DFT results

| Compound | Symmetry | System | Theory | Result |
|---|---|---|---|---|
| D0a Cu3Al | - | Ge at the Cu position (site 1 of 2), 1 of 24 replaced | HISS | D(E) averaged from about 0.4 eV below to about 0.4 eV above EF 0.222 states/eV per atom |
| Hf2Sn2PtSe10 | Cm, monoclinic | 2D sheet, 2L | rVV10 | E_vac − E_VBM 5.8 eV |
| Hf2NiSi2(0 1 0) surface | C2/m, monoclinic | 5.8 Å thick film | HSE06 | D(E) averaged from about 0.2 eV below to about 0.2 eV above EF 0.525 states/eV per atom |
| MgZr3Pd12 | P4/mmm, tetragonal | neutral vacant Zr site (site 1 of 2), calculated in a cell of 32 atoms | r2SCAN | D(E) averaged from about 0.4 eV below to about 0.4 eV above EF 0.679 states/eV per atom |